[DFT-r2SCAN] Zr segregated at the Σ7 (321)[-111] symmetric tilt grain boundary in fcc Cu, solute swapped for a Cu atom 1.1 Å from the plane of the boundary, one per 0.96 nm² of boundary area (remark: this method missed its lab check): energy change on moving the solute from a substitutional site in bulk Cu to the segregation site = -0.85 eV